Simulation summary

compound & system & functional & remark & result \\
\hline
bare Pnma-NiSi(010) (shortest cell edge along b) & C atom (bonded to O and Ni, and to Si of the surface) of intact adsorbed Ni(CO)4, 0.89 nm⁻² coverage & r2SCAN ΔSCF on r2SCAN+rVV10 geometries & its lab check passed, but had no case like this; the thin slab distorts; the surface is metastable, as it has a lower form; partly dissociated, with a bond stretched by over 18%; at best metastable, as a reacted form is lower & EB(C 1s) (EF = 0, calibrated to one experimental line) 285.60 eV \\
Si₀.₅Ge₀.₅(100)-(2×1):H with one H per dimer atom & C atom (in C4H10AlO; bonded to 3 H and C; one of 2 alike) of the adsorbed product of the step Si-H* + AlMe2(OiPr) → Si-AlMe(OiPr)* + CH4, 0.82 nm⁻² coverage & r2SCAN ΔSCF on r2SCAN+rVV10 geometries & its lab check passed, but had no case like this; one random arrangement of the alloy; the product may have lower forms & C 1s core-level binding energy (CLBE, from the surface's pre-adsorption vacuum level, aligned to one measured peak) 289.28 eV \\
clean monoclinic ZrO₂(001) slab & C atom (in CH3O; bonded to 3 H and O) of reacted MeOH (split into CH3O (on Zr) and H (on O)), 0.93 nm⁻² coverage & HSE06 ΔSCF on r2SCAN+rVV10 geometries & its lab check passed, but had no case like this; the surface is metastable, as it has a lower form; other products may be lower & C 1s core-level binding energy (CLBE, from the surface's pre-adsorption vacuum level, aligned to one measured peak) 291.74 eV \\
hydroxylated wurtzite ZnO(0001), with 5.6 bridging OH per nm² & C atom (in C2H5Zn; bonded to 2 H, C and Zn) of reacted ZnEt2 (split into C2H5Zn (on O) and C2H5 (on Zn)), coverage 0.92 per nm² & r2SCAN ΔSCF on r2SCAN+rVV10 geometries & its lab check passed, but had no case like this; the slab has an unscreened polarization field; the slab's own field lowers the top's lines by roughly 0.2 eV against the substrate's; other products may be lower & C 1s core-level binding energy (CLBE, from the surface's pre-adsorption vacuum level, aligned to one measured peak) 286.91 eV \\
hydroxylated α-Al2O3(1-102), with 4.1 terminal OH and 4.1 bridging OH per nm² & C atom (bonded to H, N and C; one of 2 alike) of intact adsorbed pyridine, coverage 0.82 per nm² & r2SCAN ΔSCF on r2SCAN+rVV10 geometries & - & C 1s core-level binding energy (CLBE, from the surface's pre-adsorption vacuum level, aligned to one measured peak) 290.71 eV \\
bare Ge(100), with buckled dimers (p(2×2)) & C atom (bonded to 3 F and C) of intact adsorbed CF3COOH, coverage 0.78 per nm² & r2SCAN ΔSCF on r2SCAN+rVV10 geometries & less sure, as electrons probably drifted into a level that the hole pulls down & C 1s core-level binding energy (CLBE, from the surface's pre-adsorption vacuum level, aligned to one measured peak) 296.20 eV \\
bare Pd(111) slab & C atom (bonded to H, O and 2 C) of intact adsorbed iPrOH, 0.95 nm⁻² coverage & r2SCAN ΔSCF on r2SCAN+rVV10 geometries & - & EB(C 1s) (EF = 0, calibrated to one experimental line) 286.32 eV \\
hydroxylated anatase TiO2(001), with 4.7 terminal OH per nm² & C atom (in C11H19O2Ti; bonded to 3 H and C; 2.1 Å above the adsorbate-free surface's top heavy atom; one of 2 alike) of the adsorbed product of the step O-Ti(C5Me5)(OMe)2* + H2O → O-Ti(C5Me5)(OH)(OMe)* + MeOH (earlier: Ti(C5Me5)(OMe)3 binds at O-H and loses OMe as MeOH), coverage 0.78 per nm² & HSE06 ΔSCF on r2SCAN+rVV10 geometries & its lab check passed, but had no case like this; the real surface's full reconstruction is left out; the product may have lower forms & C 1s core-level binding energy (CLBE, from the surface's pre-adsorption vacuum level, aligned to one measured peak) 290.60 eV \\
bare β-Si₃N₄ (0001) surface & C atom (bonded to 3 H and C; C-C 1.53 Å) of intact adsorbed GaEt3, 0.67 nm⁻² coverage & PBEsol ΔSCF on r2SCAN+rVV10 geometries & its lab check passed, but had no case like this; the surface is metastable, as it has a lower form; partly dissociated, with a bond stretched by over 18%; at best metastable, as a reacted form is lower & C 1s core-level binding energy (CLBE, from the surface's pre-adsorption vacuum level, aligned to one measured peak) 290.69 eV \\
bare Mo(110) slab & C atom (bonded to 3 H and N; one of 4 alike) of intact adsorbed SiH2(NMe2)2, 0.89 nm⁻² coverage & RPBE ΔSCF on r2SCAN+rVV10 geometries & its lab check passed, but had no case like this & EB(C 1s) (EF = 0, calibrated to one experimental line) 285.81 eV \\
hydroxylated monoclinic HfO2(-111), with 2.3 terminal OH, 2.3 bridging OH and 2.3 H2O per nm² & C atom (bonded to O and 2 C, and to O of the surface) of intact adsorbed hexafluoroacetylacetone (enol), coverage 0.76 per nm² & HSE06 ΔSCF on r2SCAN+rVV10 geometries & its lab check passed, but had no case like this; at best metastable, as a reacted form is lower; a bond of the surface opens & C 1s core-level binding energy (CLBE, from the surface's pre-adsorption vacuum level, aligned to one measured peak) 293.59 eV \\
bare Cu(111) slab & C atom (bonded to 3 H and Si) of intact adsorbed SiMe(OMe)3, 1.14 nm⁻² coverage & PBEsol ΔSCF on r2SCAN+rVV10 geometries & its lab check passed, but had no case like this; the hole is probably overscreened in this small cell & EB(C 1s) (EF = 0, calibrated to one experimental line) 285.14 eV \\
Pt(111), with a quarter layer of O in fcc hollows (2×2) & C atom (in C8H10O2Ru; bonded to 3 H and C; one of 2 alike) of the adsorbed product of the step Ru(dmbd)(CO)3 → Ru(dmbd)(CO)2* + CO* (dmbd = 2,3-dimethylbutadiene), coverage 0.94 per nm² & PBEsol ΔSCF on r2SCAN+rVV10 geometries & its lab check passed, but had no case like this; the program warned about the relaxation's electronic state; the product may have lower forms & EB(C 1s) (EF = 0, calibrated to one experimental line) 284.41 eV \\
bare Rh(111) slab & C atom (bonded to 3 H and Si; one of 2 alike) of intact adsorbed SiMe2Cl2, 1.01 nm⁻² coverage & RPBE ΔSCF on r2SCAN+rVV10 geometries & its lab check passed, but had no case like this; at best metastable, as a reacted form is lower; the hole is probably overscreened in this small cell & EB(C 1s) (EF = 0, calibrated to one experimental line) 284.59 eV \\
bare Ru(0001) & C atom (bonded to 3 H and O; one of 3 alike) of intact adsorbed Si(nPr)(OMe)3, coverage 0.63 per nm² & RPBE ΔSCF on r2SCAN+rVV10 geometries & its lab check passed, but had no case like this & EB(C 1s) (EF = 0, calibrated to one experimental line) 286.34 eV \\
H/Si(100)-(2×1) (1 ML, one H per dimer atom) & C atom (in C5H12CuNO; bonded to 2 H, N and C) of the adsorbed product of the step Si-H* + Cu(dmap)2 → Si-Cu(dmap)* + Hdmap (dmap = 1-dimethylamino-2-propoxo), 0.85 nm⁻² coverage & HSE06 ΔSCF on r2SCAN+rVV10 geometries & its lab check passed, but had no case like this; the product may have lower forms & C 1s core-level binding energy (CLBE, from the surface's pre-adsorption vacuum level, aligned to one measured peak) 290.32 eV \\
α-cristobalite SiO₂(101) surface with 2.4 OSi(CH3)3 and 2.4 OH groups per nm² & C atom (in a molecule with no bond to the surface; bonded to 2 H, O and C) of intact adsorbed BuOH, 0.61 nm⁻² coverage & r2SCAN ΔSCF on r2SCAN+rVV10 geometries & its lab check passed, but had no case like this; one of several forms of this termination & C 1s core-level binding energy (CLBE, from the surface's pre-adsorption vacuum level, aligned to one measured peak) 291.01 eV \\
bare Al(111) slab & C atom (in CH3; bonded to 3 H, and to Al of the surface) of the adsorbed product of the step Pt(MeCp)Me3 → Pt(MeCp)Me2* + Me*, 0.91 nm⁻² coverage & r2SCAN ΔSCF on r2SCAN+rVV10 geometries & its lab check passed, but had no case like this; the product may have lower forms & EB(C 1s) (EF = 0, calibrated to one experimental line) 283.07 eV \\
amorphous Ta2O5 with 4.7 OH per nm² & C atom (in C7H12NOZr; bonded to 3 H and N; one of 2 alike) of the adsorbed product of the step O-Zr(C5H5)(NMe2)2* + H2O → O-Zr(C5H5)(NMe2)(OH)* + HNMe2 (earlier: ZrCp(NMe2)3 binds at O-H and loses NMe2 as HNMe2), coverage 0.79 per nm² & PBEsol ΔSCF on r2SCAN+rVV10 geometries & its lab check passed, but had no case like this; one small patch, and a learned potential made the glass; the surface is metastable, as it has a lower form; the product may have lower forms & C 1s core-level binding energy (CLBE, from the surface's pre-adsorption vacuum level, aligned to one measured peak) 290.42 eV \\
bare W(110) slab & C atom (bonded to O and W; one of 3 alike) of intact adsorbed W(CO)6, 0.88 nm⁻² coverage & PBEsol ΔSCF on r2SCAN+rVV10 geometries & its lab check passed, but had no case like this; partly dissociated, with a bond stretched by over 18%; at best metastable, as a reacted form is lower & EB(C 1s) (EF = 0, calibrated to one experimental line) 286.05 eV \\
hydroxylated β-Ga₂O₃(010) surface with 5.8 terminal and 5.8 bridging OH groups per nm² & C atom (in C4H10GaO; bonded to 2 H, O and C) of the adsorbed product of the step O-GaEt2* + N2O → O-GaEt(OEt)* + N2 (earlier: GaEt3 binds at O-H and loses Et as C2H6), 0.73 nm⁻² coverage & HSE06 ΔSCF on r2SCAN+rVV10 geometries & its lab check passed, but had no case like this; the product may have lower forms & C 1s core-level binding energy (CLBE, from the surface's pre-adsorption vacuum level, aligned to one measured peak) 291.40 eV \\
bare Co(0001) slab & C atom (bonded to 2 H and 2 C; one of 2 alike) of intact adsorbed BuNH2, 1.19 nm⁻² coverage & RPBE ΔSCF on r2SCAN+rVV10 geometries & its lab check passed, but had no case like this; the hole is probably overscreened in this small cell & EB(C 1s) (EF = 0, calibrated to one experimental line) 285.04 eV \\
(111) surface of iridium with 25% of its fcc hollows occupied by oxygen in a 2×2 superstructure & C atom (bonded to 3 H and Al) of intact adsorbed AlMeCl2, 0.98 nm⁻² coverage & RPBE ΔSCF on r2SCAN+rVV10 geometries & its lab check passed, but had no case like this; at best metastable, as a reacted form is lower & EB(C 1s) (EF = 0, calibrated to one experimental line) 282.94 eV \\